{"compound": "Hf4Ga2N", "space_group": "P4/mmm", "system": "(103) facet", "method": "r²SCAN", "surface energy [J/m²]": 1.63}
{"compound": "Sr2SiB2O7", "space_group": "P-421m", "system": "(201) surface", "method": "r²SCAN", "surface energy [J/m²]": 0.66}
{"compound": "Hf3P", "space_group": "Cmcm", "system": "(011) surface", "method": "r²SCAN", "surface energy [J/m²]": 2.09}
{"compound": "ZnIn2SnN4", "space_group": "Pmn21", "system": "(210) facet", "method": "r²SCAN", "surface energy [J/m²]": 1.49}
{"compound": "PaHfN2", "space_group": "P4/mmm", "system": "(110) facet", "method": "r²SCAN", "surface energy [J/m²]": 1.43}
{"compound": "NbV2W7", "space_group": "P2/m", "system": "(013) surface", "method": "r²SCAN", "surface energy [J/m²]": 3.41}
{"compound": "MgTi3N", "space_group": "Pm-3m", "system": "(100) facet", "method": "r²SCAN", "surface energy [J/m²]": 1.80}
{"compound": "HoCoNi2Be2", "space_group": "Cmmm", "system": "(100) facet", "method": "r²SCAN", "surface energy [J/m²]": 2.30}
{"compound": "CoNi", "space_group": "Pmma", "system": "(001) facet", "method": "r²SCAN", "surface energy [J/m²]": 2.43}
{"compound": "Zr3Re3OsBe2", "space_group": "P4322", "system": "(110) facet", "method": "r²SCAN", "surface energy [J/m²]": 2.68}
{"compound": "NaLa2CuGa2Ta2O12", "space_group": "P42/n", "system": "(001) facet", "method": "r²SCAN", "surface energy [J/m²]": 1.23}
{"compound": "PbZn8Sn3O16", "space_group": "P2", "system": "(001) facet", "method": "r²SCAN", "surface energy [J/m²]": 1.12}
{"compound": "MnFe4CoRh2", "space_group": "P4/nmm", "system": "(113) surface", "method": "r²SCAN", "surface energy [J/m²]": 2.40}
{"compound": "CsMgNbO4", "space_group": "F-43m", "system": "(110) surface", "method": "r²SCAN", "surface energy [J/m²]": 0.65}
{"compound": "TaNiB", "space_group": "P-62m", "system": "(10-10) surface, no spin", "method": "r²SCAN", "surface energy [J/m²]": 3.40}
{"compound": "rock-salt thorium monocarbide", "space_group": "Fm-3m", "system": "(100) facet", "method": "r2SCAN+rVV10", "surface energy [J/m²]": 1.11}
{"compound": "BeZnGa4SnGeP8", "space_group": "P-42m", "system": "(103) facet", "method": "r²SCAN", "surface energy [J/m²]": 1.06}
{"compound": "Er2Ta3Ir15", "space_group": "P4/mmm", "system": "(001) facet", "method": "r²SCAN", "surface energy [J/m²]": 2.58}
{"compound": "MAX-phase Ti2GaN", "system": "(20-21) facet", "method": "r²SCAN", "surface energy [J/m²]": 1.90}
{"compound": "Mg2Zn2InNS4", "space_group": "P3m1", "system": "(0001) facet", "method": "r²SCAN", "surface energy [J/m²]": 1.38}
{"compound": "TaNb6W3", "space_group": "P21/m", "system": "(111) facet", "method": "r²SCAN", "surface energy [J/m²]": 2.86}
{"compound": "LiZnBe5BO8", "space_group": "P-42m", "system": "(102) facet", "method": "r²SCAN", "remark": "may be polar", "surface energy [J/m²]": 1.45}
{"compound": "ErTaIr6", "space_group": "P4/mmm", "system": "(221) facet", "method": "r²SCAN", "surface energy [J/m²]": 2.50}
{"compound": "HoNi4Al", "space_group": "Cmmm", "system": "(131) facet, no spin", "method": "r²SCAN", "surface energy [J/m²]": 2.00}
{"compound": "Mg3Zn2In5N5S5", "space_group": "Pmc21", "system": "(110) surface", "method": "r²SCAN", "surface energy [J/m²]": 0.87}
{"compound": "Hf6Al2O", "space_group": "Fm-3m", "system": "(100) facet", "method": "r²SCAN", "surface energy [J/m²]": 1.93}
{"compound": "MgPdP", "space_group": "F-43m", "system": "(210) surface", "method": "r²SCAN", "remark": "perhaps lowered by a distortion", "surface energy [J/m²]": 0.79}
{"compound": "Sc3P", "space_group": "Pnma", "system": "(101) facet", "method": "r²SCAN", "surface energy [J/m²]": 1.50}
{"compound": "Lu2Hf2Ti2Ga3N3", "space_group": "Cmc21", "system": "(310) facet", "method": "r²SCAN", "surface energy [J/m²]": 1.61}
{"compound": "V4N", "space_group": "P3121", "system": "(01-13) facet", "method": "r²SCAN", "surface energy [J/m²]": 2.26}
{"compound": "LaYScAlO6", "space_group": "P42/n", "system": "(001) surface", "method": "r²SCAN", "surface energy [J/m²]": 1.92}
{"compound": "Zr6Hg2O", "space_group": "Fm-3m", "system": "(331) facet", "method": "r²SCAN", "surface energy [J/m²]": 1.67}